Computed values

## NbO6ScSr2 (No. 12), +3.6% shear strain between [001] and [010]
r²SCAN results
average nearest-neighbor distance ⟨d_NN⟩: 2.114 angstrom
minimum first-shell coordination distance d_min of O: 1.976 angstrom
maximum first-shell bond length around oxygen: 2.113 angstrom

## zinc-blende SeZn, +0.75% uniaxial strain along [110]
HSE results
calculated E_g: 2.4 eV
measured: unstrained SeZn (F-43m): band gap 2.7 eV (bulk)

## Cu3Au-type Ir3Ta, at 2 GPa
GGA-PBEsol results
DOS within ~0.2 eV of E_F: 0.361 states/eV per atom
Fermi-surface average of v_F: 6.148 10⁵ m/s

## BaZnPH (P3m1)
r²SCAN results
atomic volume: 19 Å^3/atom